## a-InGaZnO (In:Ga:Zn = 4:1:1), O atom (bonded to 3 In; 2.64 Å from the defect) at an O vacancy holding one H (charge +1; as H on metal; the missing O was bonded to 1 In and 2 Ga; nearest metals Ga at 1.8 Å, In at 2.3 Å, Ga at 2.7 Å, In at 3.6 Å and In at 3.6 Å)
LAK on r2SCAN geometries results
remark: such values missed their lab check; a learned potential made the glass
oxygen-17 quadrupolar coupling C_Q: 4.99 MHz

## α-cristobalite SiO2(101) with 4.9 single silanols per nm², F atom (in F4HOW; bonded to W; one of 4 alike) of the adsorbed product of the step O-WF5* + H2O → O-WF4(OH)* + HF (earlier: WF6 binds at O-H and loses F as HF), coverage 0.61 per nm²
r2SCAN ΔSCF on r2SCAN+rVV10 geometries results
remark: not checked against measurements; the product may have lower forms; less sure, as electrons probably drifted into a level that the hole pulls down
ΔEB(F 1s) relative to W-bonded F in WF6 gas: -2.08 eV
final-state term of ΔBE(F 1s) vs. gas-phase WF6 (reference F bonded to W): -0.81 eV

## AlSb (F-43m), Hf_Al center
DD-RSH-CAM results
remark: this method missed its lab check on levels
no-phonon line energy for hole trapping by the defect in charge state 0: 1.09 eV
Franck–Condon relaxation energy on hole trapping by the 0 charge state: 0.09 eV
luminescence peak if a centre of charge 0 captures a hole radiatively: 1.00 eV
PL band width W(300 K) for hole capture by the 0 state: 0.16 eV

## MoSi2 (I4/mmm), C11b crystal, compressed along [100], cell otherwise free to relax
r²SCAN results
remark: past the first instability in r2SCAN
frequency of the softest non-translational phonon mode in a small supercell under 12% compressive strain (negative values denote imaginary modes): -3.40 THz
frequency of the softest non-translational phonon mode in a small supercell under 14% compressive strain (negative values denote imaginary modes): -5.49 THz

## adsorbate-free W (110) facet, surface W atom (bonded to H and 10 W, and to 2 C of the adsorbate; 0.1 Å above the adsorbate-free surface's top heavy atom) beside reacted EtI (split into C2H5 (on W) and I (on W)), adsorbed at an areal density of 0.88/nm²
RPBE ΔSCF on r2SCAN+rVV10 geometries results
remark: its lab check passed, but had no case like this; other products may be lower
W 4f7/2 core-level binding energy (CLBE, Fermi-level reference, aligned to one measured peak): 31.40 eV
binding energy offset of the tungsten 4f7/2 photoemission peak from the substrate's own peak: 0.01 eV

## LuPd2Si2 (I4/mmm)
r²SCAN results
a-axis lattice constant: 4.0733 angstrom
c: 9.9464 angstrom

## CH3CH2C(O)CCCHCHC adsorbed on the Mo(321) surface
rev-vdW-DF2 results
smallest bond length between C of the adsorbate and Mo of the surface: 2.08 angstrom
smallest bond length between O of the adsorbate and Mo of the surface: 2.10 angstrom
maximum C-C bond length within the adsorbate: 1.53 angstrom
length of the C–O bond in the adsorbed state: 1.38 angstrom

## amorphous GaZnO_x (Ga/Zn = 5/1), O atom (bonded to 3 Ga; 2.83 Å from the defect) at interstitial H (charge -1; as a hydroxyl; nearest metals Ga at 2.3 Å, Zn at 2.4 Å, Ga at 2.5 Å, Ga at 2.6 Å and Ga at 2.7 Å)
r²SCAN results
remark: not checked against measurements; a learned potential made the glass; metals trap two of the electrons, and in HSE06 such forms are almost never as stable as charge +1; includes a lasting rearrangement of the glass; without the cell's charged background, about 0.2 eV higher per unit of positive charge; with the core hole its sign may differ
O 1s binding energy shift in the initial-state approximation, relative to the O mean in the pristine film: 0.17 eV
change in the atom's initial-state O 1s binding energy on introducing the defect: 0.13 eV

## interstitial H in amorphous In-Ga-Zn oxide (In:Ga:Zn = 2:3:1), 174-atom sample no. 7, Fermi level at the conduction band minimum, against ½H2
HISS results
remark: a learned potential made the glass; the activation energy is too high, to judge by measurements
ΔEf(min) + ΔEm(long-range) for charge state +1: 0.72 eV

## the reaction C2* → 2 C* on Al/Co-terminated CoAl(110)
RPBE//rev-vdW-DF2 results
remark: not checked against measurements; the program warned about an electronic state
energy of reaction with all species adsorbed separately: -0.10 eV

## the reaction NHN* → N2* + H* on Hf/N-terminated HfN(100)
harmonic transition-state theory on optB88-vdW//rev-vdW-DF2 results
remark: the same calculation in rev-vdW-DF2 missed its lab check on barriers; the program warned about an electronic state
base-10 logarithm of the forward reaction rate constant in s⁻¹ at 200 °C: 5.2
base-10 logarithm of the forward reaction rate constant in s⁻¹ at 300 °C: 6.6
base-10 logarithm of the forward reaction rate constant in s⁻¹ at 400 °C: 7.5
log10(k_rev/s⁻¹) at 300 °C, per site at unit coverages: 1.1

## gas-phase dissociative ionization e⁻ + AcOEt → OEt + CH3CO⁺ + 2 e⁻, parent molecule: ethyl acetate
CCSD(T)//ωB97X-D3(BJ) results
remark: a structure keeps a stray imaginary mode
thermochemical threshold at 0 K: 11.18 eV

## amorphous Si3N4 film surface with NH2 and NH site densities of 4.3 and 4.3 nm⁻², respectively, tricarbonyl(trimethylenemethane)ruthenium adsorbed on a full inhibitor layer of benzoic acid (bound by PhCOOH + NH2* → C7H5O2* + NH3; 4.3 per nm²), less one molecule per cell,, 1.16 nm² surface unit cell
optB88-vdW//r2SCAN+rVV10 results
remark: not checked against measurements; one patch of a glass that a learned potential made; the slab has a lower form
adsorption energy for molecular (undissociated) adsorption, negative if favourable: -0.75 eV

## gas-phase reaction TaMe5 + NH3 → TaMe4(NH2) + CH4
PBE0-D3(BJ) results
remark: not checked against measurements
reaction enthalpy change, ΔH_rxn (298 K): -106.9 kJ mol⁻¹
ΔS_rxn at 298 K and 1 bar: -5 J/(mol K)

## the reaction CH3C(C)C(CH2)(CH3)O* + O* → CH3C(C)C(CH)(CH3)O* + OH* on Ru(0001)
rev-vdW-DF2 results
remark: not checked against measurements
energy of reaction with all species adsorbed separately: 0.65 eV

## Y substituting for Se in free-standing monolayer 1T-PtSe2
rev-vdW-DF2 results
remark: depends on the cell's size; the same atoms are lower as another defect; not checked against measurements
formation energy when neutral (from hcp Y and solid Se): -0.34 eV

## the gas-phase reaction TiCp2Cl2 + H2 → TiCpHCl2 + CpH
PBE0-D3(BJ) results
magnitude of the imaginary frequency at the transition state: 920 cm^-1
length of the cleaving H-H bond at the saddle point: 1.123 angstrom
breaking Ti-C bond length in the transition state: 2.736 angstrom
forming C-H bond length in the transition state: 1.339 angstrom
forming Ti-H bond length in the transition state: 1.734 angstrom

## O vacancy with added F near the interface of La-doped HfO2/SiO2 on Si(001), 0.2 Å into the amorphous HfO2 from interface 2, the first interface of SiO2 with HfO2
HISS results
remark: one site in one model; shallow levels aren't counted
stable charge state throughout the Si band gap: 1 e

## InGaZnO4 (P2/m), Mn_Ga center, ordered cation arrangement, net magnetization 2 μB (q = +2), 3 μB (q = +1)
HISS results
remark: from an extrapolated curve; such values missed their lab check
lattice relaxation energy in charge state +2, starting from the relaxed structure of charge state +1: 1.18 eV
Huang–Rhys factor in charge state +2, starting from the geometry of charge state +1: 27

## bare Cu(111), reaction AlMe3 → AlMe2* + Me* (AlMe3 = trimethylaluminium) at a full inhibitor layer of acetic acid (bound by AcOH → C2H3O2* + ½ H2; 6.7 per nm²), 1.48 nm² cell, gas at 10 Pa
transition-state theory on r2SCAN+rVV10 results
remark: not checked against measurements; from a constrained structure, not a true saddle; the inhibitors move aside, over an unknown barrier; with estimated vibrations
common logarithm of the net per-site reaction rate in s⁻¹ at 150 °C, competition from other reactions ignored: 1.1
common logarithm of the net per-site reaction rate in s⁻¹ at 250 °C, competition from other reactions ignored: 0.9
common logarithm of the net per-site reaction rate in s⁻¹ at 350 °C, competition from other reactions ignored: 0.5

## C substituting for Te in free-standing monolayer GaTe
r2SCAN+rVV10 results
remark: a lower bound, as the guest's own compounds aren't counted; not checked against measurements
zero-charge formation energy under gallium-rich conditions, with carbon from graphite: 3.22 eV
zero-charge formation energy under tellurium-rich conditions, with carbon from graphite: 3.94 eV

## amorphous Ta2O5 surface bearing 4.7 OH groups per nm², reaction O-H* + Mo(NMe2)4 → O-Mo(NMe2)3* + HNMe2 (with further changes of bonds; Mo(NMe2)4 = tetrakis(dimethylamido)molybdenum), 1.27 nm² surface unit cell
r2SCAN+rVV10 results
remark: one patch of a glass that a learned potential made; the slab has a lower form
dTS(H–N) of the bond formed in the reaction: 1.59 angstrom
dTS(Mo–O) of the bond formed in the reaction: 2.27 angstrom
O–H separation at the saddle point for the bond that breaks: 1.05 angstrom
Mo–N separation at the saddle point for the bond that breaks: 2.16 angstrom
lower bound on ν_imag of the transition state: 188 cm^-1

## splitting of CH2CHCHN(CH2)CH2* into CH2NCH2* and CH2CHCH* on the NiSi2(111) surface with silicon as the outermost layer
r2SCAN+rVV10//rev-vdW-DF2 results
remark: not checked against measurements
energy of reaction with all species adsorbed separately: -0.12 eV

## LaAl4 (I4/mmm), structure optimized with r2SCAN
r2SCAN + Boltzmann transport with a constant mean free path results
remark: this method missed its lab check
apparent charge-carrier density from the modulus of the mean Hall constant at 295 K: 2.27 ×10²² cm⁻³
Hall mobility μH at 295 K per nanometer of mean free path: 2.07 cm²/Vs

## gas-phase dissociative ionization e⁻ + SbHMe → SbH⁺ + CH3 + 2 e⁻
ωB97M-V//ωB97X-D3(BJ) results
remark: not checked against measurements
thermochemical threshold at 0 K: 10.81 eV

## hydroxylated monoclinic HfO2(-111), with 2.3 terminal OH and 2.3 bridging OH per nm², reaction O-H* + MoOCl4 → O-MoOCl3* + HCl (first ligand exchange), 1.31 nm² cell
r2SCAN+rVV10 results
remark: not checked against measurements
E_ads before reaction (negative = bound): -1.67 eV
energy of reaction between isolated reactants and isolated products: -1.66 eV
energy of reaction from isolated reactants to isolated products, at the best site identified: -1.74 eV
reaction energy ΔE, separated reactants → adsorbed products (before desorption): -2.24 eV
E_des of the gaseous product: 0.59 eV

## otherwise H-covered 4H-SiC(0001), reaction NH2* → NH* + H* (decomposition of an adsorbed fragment; the group's H moves to a surface Si atom that is two bonds from its site) at two neighbouring top atoms (Si-NH2 and bare Si), 0.98 nm² cell
transition-state theory on r2SCAN+rVV10 results
remark: this method missed its lab check on barriers
log10 k (k in s⁻¹) at 1100 °C: 6.7
log10 k (k in s⁻¹) at 1350 °C: 7.6
log10 k (k in s⁻¹) at 1600 °C: 8.3

## amorphous In-Ga-Zn oxide (In:Ga:Zn = 10:1:1), H on metal at an O vacancy holding one H (charge +1)
r²SCAN results
remark: such values missed their lab check, which had only other elements; a learned potential made the glass
²H C_Q magnitude (mean of 12 sites): 0.049 MHz
smallest ²H NMR quadrupolar coupling magnitude C_Q in a set of 12 sites: 0.024 MHz
max abs(C_Q) for ²H over 12 sites: 0.064 MHz
1σ scatter of absolute ²H C_Q values over 12 sites: 0.014 MHz

## gas-phase reaction La(iPr)3 → La(iPr)2 + iPr
r2SCAN-D4//PBE0-D3(BJ) results
remark: not checked against measurements
ΔH_diss(298 K) of the bond: 228.0 kJ mol⁻¹

## pristine TiN(100), reaction imidazole → C3H3N2* + H* (by C-H scission, on the surface's metal atoms), 1.16 nm² surface unit cell
rev-vdW-DF2//r2SCAN+rVV10 results
remark: not checked against measurements; its electronic state is in doubt
energy change of reaction from isolated reactants to adsorbed products: -0.61 eV

## gaseous SnH2(iPr), name: dihydrido(isopropyl)tin
ωB97M-V without VV10//ωB97X-D3(BJ) results
molecular dipole moment: 1.10 D

## gaseous Cr(OH)2, name: dihydroxochromium
ωB97M-V//ωB97X-D3(BJ) results
remark: spin-contaminated
anion relaxation energy (E_relaxed − E_neutral geometry): -0.28 eV